{"compound": "Cs2La4Th2Ge5Se7", "space_group": "P1, triclinic", "method": "r2SCAN meta-GGA", "net magnetic moment μ [Bohr magnetons per atom]": 0.0}
{"compound": "Cs2TeSe3", "space_group": "P213", "method": "r2SCAN+rVV10", "net magnetic moment μ [Bohr magnetons per atom]": 0.0}
{"compound": "Ba4Ga6O13", "space_group": "I-43m", "method": "r2SCAN meta-GGA", "net magnetic moment μ [Bohr magnetons per atom]": 0.0}
{"compound": "Li2ScZrPd2", "space_group": "P4mm", "method": "r2SCAN meta-GGA", "remark": "the magnetic order is undecided", "net magnetic moment μ [Bohr magnetons per atom]": 0.0}